First-principles data

At the PBEsol level, aluminum diffusing through bulk copper (remark: the same calculation in r2SCAN missed its lab check) shows an energy of substitutional Al above the most favourable Al configuration there of 0.00 eV and an energy of the Al_Cu–V_Cu pair relative to the most stable Al state there of 1.20 eV.
At the PBEsol level, Al diffusion along the coincidence interface of Cu(111) with N-terminated WC-type TaN(0001) (coincidence-site match of 4:3 surface cells, θ = 30°, TaN strain -0.6%, -0.6%) (remark: the same calculation in r2SCAN missed its lab check; an idealized interface) shows an energy of substitutional Al above the most favourable Al configuration there of 0.00 eV and an energy of the Al_Cu–V_Cu pair relative to the most stable Al state there of 0.29 eV.
According to PBEsol, Al diffusion along the coincidence interface of Cu(111) with β-Si3N4(0001) (matched at 9:1 surface cells, rotated by 0°, Si3N4 strained by -0.3% and -0.3%) (remark: the same calculation in r2SCAN missed its lab check; an idealized interface) has an energy of substitutional Al above the most favourable Al configuration there of 0.00 eV, an energy of the Al_Cu–V_Cu pair relative to the most stable Al state there of 0.65 eV and an E(Al interstitial or interstitialcy) − E(most stable Al state there) of 0.41 eV.